Simulation summary

[PBEsol] La2BiTe (Cmme), biaxially strained by +1.5% in the (001) plane: calculated energy gap = 0.00 eV
[B3LYP] chalcopyrite cadmium tin phosphide, +5.4% [110]/[001] shear strain: calculated energy gap = 1.24 eV [experimental value: unstrained CdSnP2 (I-42d): band gap = 1.14 eV]
[B1WC] SnSeO (P31): calculated energy gap = 2.03 eV
[HSE06+D3] C10H10O4S2 (P-1): calculated energy gap = 3.93 eV